PBEsol on HSE06 geometries predicts that the point defect W(i) in α-Al2O3 (R-3c, no. 167) (charge +1, spin 1/2, about Ci symmetry, nucleus: O with 4 Al at 1.87 to 2.14 Å and 1 W at 2.15 Å, 2.15 Å from the atom with the most spin, mean of 2 alike) has an isotropic part of the ¹⁷O hyperfine tensor of 1.02 MHz, a ¹⁷O anisotropic HFCC A_aniso (A∥ = A_iso + 2A_aniso) of -3.12 MHz, a ¹⁷O nuclear quadrupole coupling e²Qq/h of 1.74 MHz and an atomic spin population (Voronoi partitioning) of 0.026 electrons. HSE predicts that C on O's site next to C on O's site in monoclinic HfO2 (P21/c) (charge +1, spin 1/2, on the O site with 3 Hf at a mean 2.08 Å and the O site with 3 Hf at a mean 2.08 Å, about C1 symmetry, nucleus: O with 4 Hf at 2.15 to 2.26 Å, 2.98 Å from the atom with the most spin) has a smallest-magnitude principal value of the ¹⁷O hyperfine tensor of -1.99 MHz, a ¹⁷O HFC principal value Aii (second largest in magnitude) of -2.10 MHz, an oxygen-17 hyperfine interaction tensor eigenvalue farthest from zero of -10.8 MHz and a core contribution to the ¹⁷O Fermi contact term of 2.18 MHz. CCSD(T)//ωB97X-D3(BJ) gives the HOPO2OH + H⁺ + 2e⁻ channel in the electron ionization of gas-phase H3PO4 (parent molecule: phosphoric acid) (remark: not checked against measurements) a thermochemical onset at 0 K of 18.51 eV. r²SCAN gives a Zn atom (bonded to 4 O; 3.30 Å from the defect) at an O vacancy (charge +2; the missing O was bonded to 2 In, 1 Ga and 1 Zn; nearest metals Zn at 2.1 Å, In at 2.4 Å, Ga at 2.5 Å, In at 2.7 Å and Zn at 3.3 Å) in amorphous indium gallium zinc oxide with an atomic ratio of In:Ga:Zn = 3:1:1 (remark: not checked against measurements; a learned potential made the glass; includes a lasting rearrangement of the glass; without the cell's charged background, about 0.2 eV higher per unit of positive charge; with the core hole its sign may differ) a ΔEB(Zn 1s, initial state) with respect to the pristine-film Zn average of 0.25 eV and an initial-state chemical shift of the Zn 1s XPS binding energy from the same atom's defect-free value of 0.08 eV. RPBE on rescaled rev-vdW-DF2 geometries gives Pt in place of one Si atom 4.4 Å below the Si-terminated tetragonal WSi2(112) surface (remark: the same calculation in rev-vdW-DF2 missed its lab check on pure metals) a reaction energy ΔE for host + Pt(s) → Pt-substituted host + Si(s) of 1.85 eV. LAK on r2SCAN geometries gives an O atom (bonded to 1 In, 1 Ga and 1 Zn at 1.82 to 2.07 Å) (the lower in coupling of 2 such) in a-InGaZnO4 at a low density of 4.75 g/cm³ (quenched, defect-free, sample ID 6) (remark: such values missed their lab check; a learned potential made the glass) a ¹⁷O C_Q of 4.18 MHz. transition-state theory on r2SCAN+rVV10 gives the reaction Ru(tmm)(CO)3 → Ru(tmm)(CO)2* + CO* (Ru(tmm)(CO)3 = tricarbonyl(trimethylenemethane)ruthenium) at a full inhibitor layer of hexanethiol (bound by HexSH → C6H13S* + ½ H2; 6.1 per nm²) on bare Cu(111) slab (surface cell area 1.48 nm², p = 10 Pa) (remark: not checked against measurements; a surface atom is drawn up, over an unknown barrier; from a constrained structure, not a true saddle; with estimated vibrations) a log10(A / s⁻¹) for the reaction from the adsorbed state at 250 °C of 13.0 and a log10 of the surface reaction rate constant relative to the adsorbed state, k in s⁻¹, T = 250 °C of -69.2. PBE0-D3(BJ)//ωB97X-D3(BJ) gives the gas-phase silylation BCl3 + SiHCl3 → BCl2SiCl3 + HCl (remark: not checked against measurements) an activation enthalpy ΔH‡ at 298 K for the singlet pathway from isolated reactants of 165.8 kJ/mol. HSE06 on r2SCAN geometries predicts that an In atom (bonded to 6 O at 2.05 to 2.37 Å) in amorphous In-Zn oxide (In:Zn = 2:1) (defect-free, quenched sample 1) (remark: such values missed their lab check, which had only other elements; a learned potential made the glass; the sign means little, as η is near 1) has an indium-115 quadrupolar coupling C_Q of 235 MHz. r2SCAN-D4//PBE0-D3(BJ) predicts that the gas-phase reaction Ba(OiPr)2 → BaH(OiPr) + Me2CO (remark: not checked against measurements) has a ΔH_rxn at 298 K of 217.1 kJ/mol. optB88-vdW//rev-vdW-DF2 predicts that the reaction of adsorbed N,N'-dimethylacetamidinate with adsorbed N2H4 to give adsorbed N,N'-dimethylacetamidine and adsorbed NH2NH on Ru(10-11) (HMe-amd: N,N'-dimethylacetamidine, Me-amd: N,N'-dimethylacetamidinate) (remark: not checked against measurements) has a reaction energy with each species adsorbed separately of -0.38 eV. rev-vdW-DF2//r2SCAN+rVV10 gives the reaction [C6H6N]* + MoCl5 → Cl* + [C6H6N]MoCl4 at a full inhibitor layer of aniline (bound by aniline + OH* → C6H6N* + H2O; 3.9 per nm²), less one molecule per cell, on amorphous Ta2O5 with 4.7 OH/nm² (surface cell area 1.27 nm²) (remark: not checked against measurements; one patch of a glass that a learned potential made; the separated products may be too high; the slab has a lower form) an E(separated products) − E(separated reactants) of -0.32 eV. transition-state theory on optB88-vdW//r2SCAN+rVV10 predicts that the reaction APTES → Si(OEt)2(C3H8N)* + OEt* (APTES = (3-aminopropyl)triethoxysilane) on bare W(110) (1.13 nm² cell, gas at 10 Pa) (remark: r2SCAN+rVV10 missed its lab check on sticking probabilities) has a lg(r_net / s⁻¹) per site, competing pathways excluded, T = 150 °C of 4.2, a lg(r_net / s⁻¹) per site, competing pathways excluded, T = 250 °C of 4.2, a lg(r_net / s⁻¹) per site, competing pathways excluded, T = 350 °C of 4.2 and a lg(r_net / s⁻¹) per site, competing pathways excluded, T = 450 °C of 4.1. harmonic transition-state theory on rev-vdW-DF2 gives the decomposition SiF2I* → SiF2* + I* over Ni-terminated δ-Ni2Si(100), indexed with b < a < c (remark: this method missed its lab check on barriers) a lg(k_rev/s⁻¹) at 300 °C, site-normalised, unit coverages of 9.3. transition-state theory on ωB97M-V//r2SCAN+rVV10 predicts that HfCl4 adsorbed on a full inhibitor layer of 2,2,6,6-tetramethyl-3,5-heptanedione (enol) (bound by Hthd + OH* → C11H19O2* + H2O; 1.4 per nm²), less one molecule per cell, on amorphous SiO2 with 4.1 OH/nm² (surface cell area 1.45 nm², p = 10 Pa) (remark: not checked against measurements; one patch of a glass that a learned potential made; the slab has a lower form; with estimated vibrations) has a log10 of the equilibrium fractional coverage by the intact molecule at 250 °C, ignoring reactions of 0.0. r²SCAN predicts that a free-standing (100) slab, 0.51 nm thick, of NiSi (Pnma, no. 62) ([001] transport at 300 K, 8 atomic layers, two Si-terminated surfaces with an as-cut outer Si–Ni interlayer distance of 0.87 Å) (remark: not checked against measurements) has a ballistic conductance per unit width for a Fermi level shift of -0.2 eV of 6.95 G₀/nm, a ballistic conductance per unit width for a Fermi level shift of -0.1 eV of 6.78 G₀/nm, a ballistic conductance per unit width for a Fermi level shift of +0.1 eV of 4.09 G₀/nm and a ballistic conductance per unit width for a Fermi level shift of +0.2 eV of 4.53 G₀/nm. PBEsol on HSE06 geometries predicts that the H(i)–H(i) complex in HfSiO4 (I4_1/amd, no. 141) (charge -1, spin 1/2, about C2 symmetry, nucleus: Si with 2 H at 1.58 Å and 4 O at 1.70 to 1.74 Å, 1.58 Å from the atom with the most spin) (remark: this charge is never the stable one) has an atomic spin population (Voronoi partitioning) of 0.060 electrons. transition-state theory with Eckart tunneling on PBE0-D3(BJ)//ωB97X-D3(BJ) gives the gas-phase insertion Si(CH3)3(N(CH3)2) + SiF2 → CH3N(CH3)Si(CH3)2SiF2CH3 (remark: the same calculation in ωB97M-V missed its lab check on rates; may be far slower at low pressure) a log₁₀[k∞(100 °C)/(cm³ molec⁻¹ s⁻¹)] of -29.9, a log₁₀[k∞(200 °C)/(cm³ molec⁻¹ s⁻¹)] of -27.0, a log₁₀[k∞(300 °C)/(cm³ molec⁻¹ s⁻¹)] of -25.0 and a log₁₀[k∞(400 °C)/(cm³ molec⁻¹ s⁻¹)] of -23.7. r2SCAN+rVV10 predicts that zb-Al0.75Sc0.25N:Gd with Gd on 12.5% of cation sites (stress-free, Al30Sc12Gd6N48 SQS supercell, one configuration) (remark: not checked against measurements) has a cell parameter a of 4.602 Å. r²SCAN gives an O atom (bonded to 1 Ga and 3 Zn at 1.93 to 2.09 Å) in amorphous In-Ga-Zn oxide (In:Ga:Zn = 4:2:3) (defect-free, quenched sample 1) (remark: such values missed their lab check; a learned potential made the glass) a ¹⁷O C_Q of 4.33 MHz and an asymmetry parameter η of the electric field gradient tensor of 0.75. DD-PBE0 predicts that interstitial H in amorphous In-Ga-Zn oxide (In:Ga:Zn = 1:3:6) (remark: a learned potential made the glass; not checked against measurements) has a standard deviation over sites of the lowest single-hop barrier for proton transfer to another O, charge +1 of 0.22 eV. harmonic transition-state theory on optB88-vdW//rev-vdW-DF2 predicts that AlF2(a) → AlF(a) + F(a) on the Rh(211) facet (remark: the same calculation in rev-vdW-DF2 missed its lab check on barriers) has a log₁₀ of the forward rate constant kf (s⁻¹) at 200 °C of 4.2, a log₁₀ of the forward rate constant kf (s⁻¹) at 300 °C of 5.7, a log₁₀ of the forward rate constant kf (s⁻¹) at 400 °C of 6.7 and a lg(k_rev/s⁻¹) at 300 °C, site-normalised, unit coverages of 9.1. transition-state theory on HSE06-D3(BJ)//r2SCAN+rVV10 gives the reaction SiH3* → SiH2* + H* (decomposition of an adsorbed fragment; the group's H moves to a surface Si atom that is three or more bonds from its site, and its Si atom bonds to a surface Si atom that is two bonds from its site) at the two atoms of one dimer (Si-SiH3 and Si-H) on otherwise clean Si(001)-2×1 under +1.5% in-plane strain (2.44 nm² supercell) (remark: r2SCAN+rVV10 missed its lab check on barriers; a bare dimer is flat rather than buckled in some state; a lower path may exist; a spin crossing wasn't calculated; on this stretched face a flat dimer may be lower) a log k (base 10, s⁻¹), 400 °C of 5.6, a log k (base 10, s⁻¹), 600 °C of 7.2, a log k (base 10, s⁻¹), 800 °C of 8.2 and a log k (base 10, s⁻¹), 1000 °C of 8.9. rev-vdW-DF2//r2SCAN+rVV10 gives a neutral C atom on Si's site in clean (111) surface of silicon in its 2×2 adatom reconstruction (1.54 nm² supercell) (remark: r2SCAN+rVV10 missed its lab check) a segregation energy from the sixth atomic layer to an adatom's place (negative if favourable) of 1.46 eV, a segregation energy from the sixth atomic layer to the top atomic layer (a site that bears an adatom) (negative if favourable) of 0.82 eV, a segregation energy from the sixth atomic layer to the top atomic layer (a threefold site) (negative if favourable) of -0.45 eV, an E(layer 2) − E(layer 6) of -0.21 eV and an E_seg (layer 6 → layer 3), negative if favorable of -0.22 eV. optB88-vdW//rev-vdW-DF2 gives TiSi2(110) (Fddd, no. 70) (outer planes as cut: Si2/Ti2/Si2/Si2 at depths of 0.0/0.7/1.4/2.1 Å, axes: 4.8 × 8.3 × 8.5 Å) (remark: not checked against measurements; in this method the crystal is unstable against its neighbouring phases) a surface formation energy of 2.24 J m-2. scalar-relativistic r2SCAN gives a pair of neutral Co and Se atoms in vacuum (lowest of the calculated electronic states) an energy of the next electron configuration found above the lowest at 0.3 Å separation of 0.57 eV, an energy of the next electron configuration found above the lowest at 0.35 Å separation of 0.77 eV, an energy of the next electron configuration found above the lowest at 0.4 Å separation of 0.04 eV, an energy of the next electron configuration found above the lowest at 0.45 Å separation of 0.07 eV, an energy of the next electron configuration found above the lowest at 0.5 Å separation of 0.93 eV and an energy of the next electron configuration found above the lowest at 0.9 Å separation of 0.42 eV. harmonic transition-state theory on rev-vdW-DF2 predicts that the reaction C2H4* → CH2CH* + H* on Mo(110) precovered with 8.0 O per nm² (1.12 nm² cell) (remark: this method missed its lab check on clean surfaces' barriers; the layer rearranges into a higher form than its reference, and a lower one may exist) has a log₁₀ of the forward rate constant kf (s⁻¹) at 200 °C of 6.6, a log₁₀ of the forward rate constant kf (s⁻¹) at 300 °C of 7.8, a log₁₀ of the forward rate constant kf (s⁻¹) at 400 °C of 8.6 and a lg(k_rev/s⁻¹) at 300 °C, site-normalised, unit coverages of 7.7. HSE predicts that Mg2Ni3P (R-3m) (r2SCAN structure) has a Sharvin conductance per unit area through the (0001) plane of 0.913 ×10¹⁵ S/m², a Sharvin conductance per unit area through the (10-10) plane of 0.560 ×10¹⁵ S/m², a Sharvin conductance per unit area through the (11-20) plane of 0.549 ×10¹⁵ S/m² and a Sharvin conductance per unit area through the (10-11) plane of 0.574 ×10¹⁵ S/m². B3LYP-D4/C-PCM with no outer waters predicts that [NbOF4(H2O)]⁻ dissolved in water (distorted coordination octahedron, total spin 0) has a d(O–H) of the most positively charged hydrogen of 0.971 Å, a vibrational zero-point energy of 90.2 kJ/mol and a coordination number of niobium of 6. RPBE on r2SCAN+rVV10 geometries predicts that one V atom on a free-standing octahedral (1T) ZrS2 monolayer missing one S atom from its upper face (remark: not checked against measurements; assumes that the spin changes freely) has an activation energy for passing through the sheet from above, starting from the landing site of 1.53 eV and an Ea for penetration of the sheet from below, from the landing site of 2.34 eV. r2SCAN+rVV10 gives the non-polar Pbcn phase of HfO2 with 6.25% of the cations replaced by Si (in-plane lattice fixed to the polar phase's (111) plane at +3% biaxial strain, most stable orientation of this phase, one Hf30Si2O64 special quasirandom structure) (remark: not checked against measurements) a min(apc, bpc, cpc) of 4.959 Å, a bpc (apc ≤ bpc ≤ cpc) of 5.141 Å and a longest cell edge in the pseudocubic setting of 5.551 Å. r²SCAN predicts that an O atom (bonded to 3 Ga; 3.60 Å from the defect) at interstitial H (charge +1; as a hydroxyl; nearest metals Ga at 2.4 Å, Ga at 2.5 Å, Ga at 2.8 Å, Ga at 3.3 Å and Ga at 3.3 Å) in Ga2O3 in the amorphous phase (remark: not checked against measurements; a learned potential made the glass; includes a lasting rearrangement of the glass; without the cell's charged background, about 0.2 eV higher per unit of positive charge; with the core hole its sign may differ) has a ΔEB(O 1s, initial state) with respect to the pristine-film O average of 0.37 eV and an initial-state chemical shift of the O 1s XPS binding energy from the same atom's defect-free value of 0.07 eV.